Q: What does SevenNet-0 (machine-learned potential) give for TiAu₄ [I4/m] (+3% uniaxial strain along [110])?
A: The ΔE vs. the undeformed cell is 1.424 meV atom⁻¹ and the uniaxial stress (+ tensile, − compressive) is 0.842 GPa.